{"formula": "ordered Mg0.5Zn0.5Pd", "sg": "P4/mmm", "case": "P4/mmm order with 33% unlike pairs", "xc": "LDA", "remark": "doubtful: it includes the strain energy of another functional's geometry", "energy difference ΔE with respect to the Fm-3m ordered configuration [meV atom⁻¹]": 6.632}
{"formula": "Ba2MgMoO6", "sg": "P4/mmm", "case": "P4/mmm order with 33% unlike pairs", "xc": "HSE06", "remark": "doubtful: it includes the strain energy of another functional's geometry", "energy difference ΔE with respect to the Fm-3m ordered configuration [meV atom⁻¹]": 189.4}
{"formula": "FeInIr2", "sg": "P4/mmm", "case": "P4/mmm order with 33% unlike pairs", "xc": "MACE-MPA-0 (machine-learned potential)", "energy difference ΔE with respect to the Fm-3m ordered configuration [meV atom⁻¹]": -64.04}
{"formula": "Ba2O6SnTi", "sg": "P4/mmm", "case": "P4/mmm order with 33% unlike pairs", "xc": "PET-OMat-S+D3(BJ) (machine-learned potential)", "energy difference ΔE with respect to the Fm-3m ordered configuration [meV atom⁻¹]": 12.49}